Within DFT (r2SCAN), MgPb3S4 (space group C2/m, monoclinic) ((001) in-plane biaxial strain of +1%) is found to have a direction-averaged hole mass mh (harmonic mean) of 0.254 m₀, an E(ε) − E(0) of 1.475 meV/atom and a mean in-plane normal stress in the tension-positive convention of 1.001 GPa.